Simulation summary

Compound & Case & Functional & Remark & Result \\
\hline
O vacancy in amorphous In–Zn–O with a cation ratio In:Zn of 1:1 & Δμ = 0 relative to ½O2, EF = CBM, sample 2 with 162 atoms & HSE06 hybrid DFT & a learned potential made the glass; not checked against measurements & formation energy at the most stable site (charge +2) 1.52 eV; formation energy at the most stable site (charge 0) 2.00 eV \\
H interstitial in amorphous Ga-Zn-O (Ga:Zn = 1:1) & Δμ = 0 relative to ½H2, EF = CBM, sample 3 with 162 atoms & DD-PBE0 & a learned potential made the glass; not checked against measurements & formation energy at the most stable site (charge +1) -0.03 eV; formation energy at the most stable site (charge -1, counting only the hydride at -1) -0.96 eV \\
H interstitial in amorphous In-Ga-Zn-O (In:Ga:Zn = 1:4:1) & Δμ = 0 relative to ½H2, EF = CBM, sample 7 with 174 atoms & HISS & a learned potential made the glass; not checked against measurements & formation energy at the most stable site (charge +1) -0.45 eV; formation energy at the most stable site (charge -1, counting only the hydride at -1) -0.47 eV \\
V_O in a-InGaZnO4 (cooling rate 270 K/ps) & Δμ = 0 relative to ½O2, EF = CBM, sample 4 with 168 atoms & HISS & a learned potential made the glass; not checked against measurements & formation energy at the most stable site (charge +2) 2.60 eV; formation energy at the most stable site (charge 0) 2.91 eV \\